Simulation summary

Q: What does r²SCAN give for TiTa5Sn2 (P-4m2)?
A: The Sn 5p orbital occupancy per atom is 3.0 and the normalized first moment of the occupied Sn 5p projected density of states about EF is -3.53 eV.

Q: What does r²SCAN give for LaOS (I4/mmm)?
A: The S 3p orbital occupancy per atom is 4.4 and the sulfur 3p band centre (filled states only, valence band top at zero) is -2.69 eV.

Task: estimate the r2SCAN+U result for LiCuNpO4 (Imma).
Answer: Cu 3d orbital occupancy per atom 9.6, normalized first moment of the occupied Cu 3d projected density of states about EF -1.66 eV, Np 6d orbital occupancy per atom 1.7, normalized first moment of the occupied Np 6d projected density of states about EF -5.43 eV, Np 5f orbital occupancy per atom 3.7 and normalized first moment of the occupied Np 5f projected density of states about EF -3.09 eV

Q: What does r²SCAN give for Sc6GeS3 (P21/m)?
A: The Sc 3d orbital occupancy per atom is 2.0, the normalized first moment of the occupied Sc 3d projected density of states about EF is -2.14 eV, the Ge 4s orbital occupancy per atom is 1.4, the normalized first moment of the occupied Ge 4s projected density of states about EF is -8.78 eV, the Ge 4p orbital occupancy per atom is 3.4 and the normalized first moment of the occupied Ge 4p projected density of states about EF is -2.38 eV.

Q: What does r²SCAN give for Ti4AlC2P (P-6m2)?
A: The P 3p orbital occupancy per atom is 3.8 and the normalized first moment of the occupied P 3p projected density of states about EF is -3.39 eV.

Q: What does r²SCAN give for Ta2NbSi6 (C222)?
A: The Ta 5d orbital occupancy per atom is 4.4, the normalized first moment of the occupied Ta 5d projected density of states about EF is -3.10 eV, the Nb 4d orbital occupancy per atom is 4.6, the normalized first moment of the occupied Nb 4d projected density of states about EF is -3.03 eV, the Si 3p orbital occupancy per atom is 2.7 and the normalized first moment of the occupied Si 3p projected density of states about EF is -4.49 eV.

Task: estimate the r2SCAN+rVV10 result for C5H8N10 (P21).
Answer: C 2p orbital occupancy per atom 2.2, carbon 2p band centre (filled states only, valence band top at zero) -5.32 eV, H 1s orbital occupancy per atom 0.5, hydrogen 1s band centre (filled states only, valence band top at zero) -7.12 eV, N 2p orbital occupancy per atom 3.6 and nitrogen 2p band centre (filled states only, valence band top at zero) -4.13 eV

Q: What does r²SCAN give for LaAgZnIn (F-43m)?
A: The La 5d orbital occupancy per atom is 2.7, the normalized first moment of the occupied La 5d projected density of states about EF is -2.53 eV, the La 4f orbital occupancy per atom is 0.2, the normalized first moment of the occupied La 4f projected density of states about EF is -1.83 eV, the Ag 4d orbital occupancy per atom is 9.7 and the normalized first moment of the occupied Ag 4d projected density of states about EF is -5.33 eV.

Task: estimate the r²SCAN result for ScMgZnGa (F-43m).
Answer: Sc 3d orbital occupancy per atom 2.2, normalized first moment of the occupied Sc 3d projected density of states about EF -2.26 eV, Zn 3d orbital occupancy per atom 10, normalized first moment of the occupied Zn 3d projected density of states about EF -7.91 eV, Ga 4s orbital occupancy per atom 1.4 and normalized first moment of the occupied Ga 4s projected density of states about EF -7.03 eV

Q: What does r²SCAN give for NbVCo2Sn2 (Pm)?
A: The Nb 4d orbital occupancy per atom is 4.3, the niobium 4d band centre (filled states only, valence band top at zero) is -1.98 eV, the V 3d orbital occupancy per atom is 3.9, the vanadium 3d band centre (filled states only, valence band top at zero) is -1.28 eV, the Co 3d orbital occupancy per atom is 8.0 and the cobalt 3d band centre (filled states only, valence band top at zero) is -1.51 eV.

Task: estimate the r²SCAN result for Y3Ni4Ga2 (C2/m).
Answer: Ga 4p orbital occupancy per atom 2.6 and normalized first moment of the occupied Ga 4p projected density of states about EF -2.89 eV

Task: estimate the r²SCAN result for Y2Zn3Sn (Pmm2).
Answer: Sn 5p orbital occupancy per atom 3.4 and normalized first moment of the occupied Sn 5p projected density of states about EF -2.82 eV

Task: estimate the r²SCAN result for Zn2GaAl5 (Cmcm).
Answer: Al 3p orbital occupancy per atom 2.2 and normalized first moment of the occupied Al 3p projected density of states about EF -4.29 eV

Task: estimate the r2SCAN+rVV10 result for CsLiTiCl6 (P312).
Answer: Cs 5p orbital occupancy per atom 6.0, cesium 5p band centre (filled states only, valence band top at zero) -5.99 eV, Ti 3d orbital occupancy per atom 2.4, Cl 3p orbital occupancy per atom 5.5 and chlorine 3p band centre (filled states only, valence band top at zero) -1.35 eV

Q: What does r²SCAN give for Ti2SiAs3 (P-4m2)?
A: The Ti 3d orbital occupancy per atom is 3.0, the normalized first moment of the occupied Ti 3d projected density of states about EF is -2.13 eV, the Si 3p orbital occupancy per atom is 2.8, the As 4s orbital occupancy per atom is 1.6, the normalized first moment of the occupied As 4s projected density of states about EF is -11.26 eV and the As 4p orbital occupancy per atom is 3.6.

Q: What does r2SCAN+U+rVV10 give for MnS2O6F2 (P-3)?
A: The F 2p orbital occupancy per atom is 5.4 and the fluorine 2p band centre (filled states only, valence band top at zero) is -5.92 eV.

Q: What does r²SCAN give for TaNi12In3 (P4/mmm)?
A: The Ta 5d orbital occupancy per atom is 4.1, the normalized first moment of the occupied Ta 5d projected density of states about EF is -3.47 eV, the Ni 3d orbital occupancy per atom is 8.9, the normalized first moment of the occupied Ni 3d projected density of states about EF is -1.81 eV, the In 5s orbital occupancy per atom is 1.3 and the normalized first moment of the occupied In 5s projected density of states about EF is -6.66 eV.

Task: estimate the r²SCAN result for NbCoRuZn (F-43m).
Answer: Nb 4d orbital occupancy per atom 4.3, normalized first moment of the occupied Nb 4d projected density of states about EF -2.95 eV, Co 3d orbital occupancy per atom 7.9, normalized first moment of the occupied Co 3d projected density of states about EF -1.92 eV, Ru 4d orbital occupancy per atom 7.5 and normalized first moment of the occupied Ru 4d projected density of states about EF -2.55 eV

Task: estimate the r²SCAN result for LaRhIrP2 (P4/nmm).
Answer: Ir 5d orbital occupancy per atom 7.9, normalized first moment of the occupied Ir 5d projected density of states about EF -3.73 eV, P 3p orbital occupancy per atom 3.5 and normalized first moment of the occupied P 3p projected density of states about EF -4.71 eV

Q: What does r2SCAN+rVV10 give for C11H10Br2O3 (P21)?
A: The Br 4p orbital occupancy per atom is 4.9 and the bromine 4p band centre (filled states only, valence band top at zero) is -2.69 eV.

Task: estimate the r²SCAN result for Mg8RhBi2 (C2/m).
Answer: Rh 4d orbital occupancy per atom 9.0, normalized first moment of the occupied Rh 4d projected density of states about EF -2.51 eV, Bi 6s orbital occupancy per atom 1.9, normalized first moment of the occupied Bi 6s projected density of states about EF -11.68 eV, Bi 6p orbital occupancy per atom 4.8 and normalized first moment of the occupied Bi 6p projected density of states about EF -3.22 eV

Task: estimate the r²SCAN result for ScCu4Si2 (P42/mnm).
Answer: Sc 3d orbital occupancy per atom 2.0, normalized first moment of the occupied Sc 3d projected density of states about EF -2.08 eV, Cu 3d orbital occupancy per atom 9.7, normalized first moment of the occupied Cu 3d projected density of states about EF -3.63 eV, Si 3p orbital occupancy per atom 3.5 and normalized first moment of the occupied Si 3p projected density of states about EF -3.56 eV

Task: estimate the r²SCAN result for BaPt2In2 (P4/nmm).
Answer: Ba 5p orbital occupancy per atom 5.9, normalized first moment of the occupied Ba 5p projected density of states about EF -13.54 eV, Pt 5d orbital occupancy per atom 9.2, normalized first moment of the occupied Pt 5d projected density of states about EF -2.93 eV, In 5s orbital occupancy per atom 1.3 and normalized first moment of the occupied In 5s projected density of states about EF -5.64 eV

Q: What does r²SCAN give for Au4SnSb2 (C2/c)?
A: The Au 5d orbital occupancy per atom is 9.7, the normalized first moment of the occupied Au 5d projected density of states about EF is -4.78 eV, the Sn 5s orbital occupancy per atom is 1.7, the normalized first moment of the occupied Sn 5s projected density of states about EF is -7.16 eV, the Sn 5p orbital occupancy per atom is 2.6 and the normalized first moment of the occupied Sn 5p projected density of states about EF is -4.02 eV.

Q: What does r2SCAN+rVV10 give for RbMgZnBr5 (C2/c)?
A: The Rb 4p orbital occupancy per atom is 6.0, the rubidium 4p band centre (filled states only, valence band top at zero) is -8.82 eV, the Zn 3d orbital occupancy per atom is 10, the zinc 3d band centre (filled states only, valence band top at zero) is -5.35 eV, the Br 4p orbital occupancy per atom is 5.7 and the bromine 4p band centre (filled states only, valence band top at zero) is -1.24 eV.

Q: What does r2SCAN+rVV10 give for C8H7BrO (Cc)?
A: The C 2p orbital occupancy per atom is 2.8, the carbon 2p band centre (filled states only, valence band top at zero) is -4.42 eV, the H 1s orbital occupancy per atom is 0.7, the hydrogen 1s band centre (filled states only, valence band top at zero) is -4.97 eV, the O 2p orbital occupancy per atom is 4.6 and the oxygen 2p band centre (filled states only, valence band top at zero) is -2.86 eV.

Q: What does r2SCAN+rVV10 give for C4H10Sb (P-1)?
A: The H 1s orbital occupancy per atom is 0.7 and the hydrogen 1s band centre (filled states only, valence band top at zero) is -6.14 eV.

Task: estimate the r2SCAN+U result for Ba2NpCmO6 (C2/m).
Answer: Ba 5p orbital occupancy per atom 5.9, barium 5p band centre (filled states only, valence band top at zero) -12.28 eV, Np 6d orbital occupancy per atom 1.6, neptunium 6d band centre (filled states only, valence band top at zero) -4.02 eV, Np 5f orbital occupancy per atom 3.6 and neptunium 5f band centre (filled states only, valence band top at zero) -1.77 eV

Q: What does r²SCAN give for Ba2Pt3NbO12 (C2)?
A: The O 2p orbital occupancy per atom is 4.9 and the normalized first moment of the occupied O 2p projected density of states about EF is -3.13 eV.

Q: What does r²SCAN give for Sc2Ir2Ga3Al (Cm)?
A: The Sc 3d orbital occupancy per atom is 1.7, the normalized first moment of the occupied Sc 3d projected density of states about EF is -2.22 eV, the Ir 5d orbital occupancy per atom is 8.1, the normalized first moment of the occupied Ir 5d projected density of states about EF is -2.90 eV, the Ga 4s orbital occupancy per atom is 1.1 and the normalized first moment of the occupied Ga 4s projected density of states about EF is -6.99 eV.

Q: What does r²SCAN give for LuRh3C (Pm-3m)?
A: The Lu 5d orbital occupancy per atom is 1.9, the normalized first moment of the occupied Lu 5d projected density of states about EF is -3.35 eV, the Lu 4f orbital occupancy per atom is 14, the normalized first moment of the occupied Lu 4f projected density of states about EF is -4.71 eV, the Rh 4d orbital occupancy per atom is 8.1 and the normalized first moment of the occupied Rh 4d projected density of states about EF is -3.02 eV.

Task: estimate the r²SCAN result for FePd5Au2 (I4/mmm).
Answer: Fe 3d orbital occupancy per atom 6.3, normalized first moment of the occupied Fe 3d projected density of states about EF -4.12 eV, Pd 4d orbital occupancy per atom 9.4, normalized first moment of the occupied Pd 4d projected density of states about EF -2.53 eV, Au 5d orbital occupancy per atom 9.7 and normalized first moment of the occupied Au 5d projected density of states about EF -4.41 eV